a-InGaO (In:Ga = 3:1), O atom (bonded to 2 In and 1 Ga; 3.74 Å from the defect) at an O vacancy holding one H (charge -1; as H on metal; the missing O was bonded to 3 In and 1 Ga; nearest metals In at 1.9 Å, In at 2.0 Å, Ga at 2.1 Å, In at 2.7 Å and Ga at 3.7 Å); HSE06 on r2SCAN geometries (remark: such values missed their lab check; a learned potential made the glass; it may ionize in a larger cell; metals trap two of the electrons, and in HSE06 such forms are almost never as stable as charge +1; the sign means little, as η is near 1); ¹⁷O C_Q: -3.59 MHz